DFT results

crystal  symmetry  functional  result
Ba2In2Ga  C2/m  DFT (r2SCAN)  maximum ρλ over the transport axes 115 ×10⁻¹⁶ Ω m²
CuNb2Te4  Pm  DFT (r2SCAN)  R at λ = 450 nm 40 %; R at λ = 550 nm 37 %; R at λ = 633 nm 35 %; R at λ = 650 nm 35 %